DFT results

We ran DFT (r2SCAN) on La2Rh4Ga3Al (P-4m2, no. 115) and found that its Fermi-level DOS projected onto La 5d orbitals (per eV per La atom) is 0.53, its Fermi-level DOS projected onto La 4f orbitals (per eV per La atom) is 0.070, its Fermi-level DOS projected onto Rh 4d orbitals (per eV per Rh atom) is 0.33, its Fermi-level DOS projected onto Ga 4s orbitals (per eV per Ga atom) is 0.051, its Fermi-level DOS projected onto Ga 4p orbitals (per eV per Ga atom) is 0.33 and its Fermi-level DOS projected onto Al 3p orbitals (per eV per Al atom) is 0.45.
When Pd7GaP2Te2 (I4/mmm) is calculated with DFT (r2SCAN), the interband contribution to ε_2 at 0.5 eV is 25, the interband contribution to ε_2 at 0.75 eV is 29, the interband contribution to ε_2 at 1 eV is 38, the interband contribution to ε_2 at 1.25 eV is 44, the interband contribution to ε_2 at 1.5 eV is 45 and the interband contribution to ε_2 at 2 eV is 26.
We ran r2SCAN+U on CsFeF3 (Cmmm, no. 65) and found that its electron effective mass is 32.00 m_0.
When AlVO4 (P63mc) is calculated with DFT (r2SCAN), the mass per unit volume is 1.88 g/cm^3.
We ran r2SCAN+rVV10 on HfTaSe4 (P2/m, no. 10) and found that its Fermi-level DOS projected onto Hf 5d orbitals (per eV per Hf atom) is 0.40, its Fermi-level DOS projected onto Ta 5d orbitals (per eV per Ta atom) is 1.03 and its Fermi-level DOS projected onto Se 4p orbitals (per eV per Se atom) is 0.12.
When CsRb3In2Br6 (C2/m, no. 12) is calculated with r2SCAN+rVV10, the E above hull is 56 meV atom⁻¹, the E_coh per atom is 2.99 eV per atom and the mass per unit volume is 3.83 g/cm^3.
When ZrTiSbP (P6_3mc, no. 186) is calculated with DFT (r2SCAN), the electron occupation of the 4d subshell per zirconium atom is 3.2, the Zr 4d-band center vs. E_F (occupied states) is -2.71 eV, the electron occupation of the 3d subshell per titanium atom is 3.0, the Ti 3d-band center vs. E_F (occupied states) is -2.20 eV, the electron occupation of the 5s subshell per antimony atom is 1.6 and the Sb 5s-band center vs. E_F (occupied states) is -9.65 eV.
We ran DFT (r2SCAN) on V3CrGa2N2 (P3m1, no. 156) and found that its ρλ along the worst axis is 106 ×10⁻¹⁶ Ω m².
When 121Sb Mössbauer spectroscopy of Li3MnSbO6 (C2, no. 5) is calculated with DFT (r2SCAN), the δ(Sb) relative to InSb is 7.64 mm/s, the Sb quadrupole interaction eQV_zz is -2.88 mm/s, the electric field gradient V_zz at Sb is 6.56 ×10²¹ V/m² and the electric field gradient asymmetry η at the antimony nucleus is 0.72.
We ran DFT (r2SCAN) on SrAg2ZrF8 (Pmmm, no. 47) and found that its formation enthalpy is -3.10 eV per atom.
We ran DFT (r2SCAN) on Mo3Co3N (Fd-3m, no. 227) and found that its μ_0M is 0.84 T and its spin polarization at the Fermi level is -50 %.
We ran r2SCAN+rVV10 on the 119Sn Mössbauer spectrum of Fr2SnAs2S6 (P-3m1) and found that its Sn isomer shift relative to CaSnO3 or SnO2 is 1.26 mm/s, its electric quadrupole splitting at the tin nucleus is 0.13 mm/s, its electric field gradient V_zz at Sn is -1.52 ×10²¹ V/m² and its electric field gradient asymmetry η at the tin nucleus is 0.00.
When NaPuO3 (Pnma, no. 62) is calculated with DFT (r2SCAN), the μ_0M is 0.51 T.
When Y2Ir3PdGe4 (P-4m2, no. 115) is calculated with DFT (r2SCAN), the bulk elastic modulus is 161 GPa.
We ran r2SCAN+rVV10 on V3Te4 (P63/m) and found that its minimum vanadium–tellurium bond distance d_min is 2.72 angstrom.
When K3Li(SeO3)2 (P-3m1, no. 164) is calculated with DFT (r2SCAN), the energy spacing of the two uppermost valence bands is 0.13 eV.